Crystal	System	Functional	Remark	Percentage of sites with q = +1 as the lowest-energy charge state [%]
V_O+H complex in a-InMgO with In:Mg = 5:1	6 sampled electron trap sites, E_F at the CBM	DD-PBE0	a learned potential made the glass; not checked against measurements	100